DFT results

Q: What does r²SCAN+rVV10 give for ScMgBi₂ [R3m]?
A: The mean atoms-in-molecules (AIM) charge on Sc is 1.50 e, the mean atoms-in-molecules (AIM) charge on Mg is 1.55 e and the mean atoms-in-molecules (AIM) charge on Bi is -1.52 e.

Task: estimate the r²SCAN + SOC result for Fe₃NiIr₂ [Cmmm].
Answer: magnetocrystalline anisotropy energy per unit volume 0.48 MJ/m³ and magnetocrystalline energy 0.076 meV per magnetic atom